DFT results

CaAu12 (I4/mmm) | r2SCAN | 3d-projected local density of states at the Fermi level per eV per calcium atom: 0.20 | 5d-projected local density of states at the Fermi level per eV per gold atom: 0.071